{"compound": "silanol-terminated SiO2 (α-cristobalite, (101) face) with 4.9 single ≡Si–OH sites per nm²", "system": "O atom (in C9H24HfN3O3; bonded to H and O) of the adsorbed product of the step O-Hf(NEtMe)3* + O3 → O-Hf(NEtMe)2(NMeCHMe-OOOH)* (earlier: Hf(NEtMe)4 binds at O-H and loses NEtMe as HNEtMe), surface coverage 0.61 nm⁻²", "method": "HSE06 ΔSCF on r²SCAN+rVV10 geometries", "remark": "its lab check passed, but had no case like this; the product may have lower forms; less sure, as electrons probably drifted into a level that the hole pulls down", "binding energy E_b of the oxygen 1s level with respect to the vacuum level of the surface without adsorbates (calibrated to one measured line) [eV]": 540.00, "oxygen 1s core-electron binding energy shift (ΔCEBE) from the same level in the substrate [eV]": 2.05}